When B2 Fe1 O6 Ti1 in P-31c is calculated with r2SCAN+U, the maximum atomic magnetic moment μ_max is 3.53 μ_B, the saturation magnetic polarisation Js is 0.00 T and the energetic preference for ferromagnetism over the lowest-lying alternative ordering is -1 meV per magnetic atom.
We ran r2SCAN+U on Fe3 O6 Ti1 in Pna21 and found that its computed band gap Eg is 1.31 eV.